Computed values

crystal, space group, system, method, result
hexagonal hafnium arsenide (Hf5As4), #193, (11-21) surface plane, DFT-r2SCAN, surface energy per unit area 1.17 J/m2
orthorhombic ordered Cd0.25Zn0.75O, #31, -, DD-r²SCANH with spin-orbit coupling, offset of the lowest direct gap above the band gap computed with DD-r²SCANH 0.00 eV